Computed values

Heusler ScAu2In, (1 0 0) surface, terminated by a half layer of Au, with ScIn beneath; r2SCAN; surface energy per unit area: 1.3 J/m²
calcium selenite (space group P21/c), (1 0 0) surface, O-terminated, with Se beneath; r2SCAN; surface energy per unit area: 0.3 J/m²
C10H4O4Pb (space group P-1), (0 0 1) surface, terminated by Pb (out of PbO), with O (out of HO), H (out of HO), O (out of PbO) and C beneath; r²SCAN+rVV10; surface energy per unit area: 0.2 J/m²
MnSnSb (space group Fmmm), (1 1 1) surface, Sb-terminated, with Mn beneath; r2SCAN; surface energy per unit area: 0.5 J/m²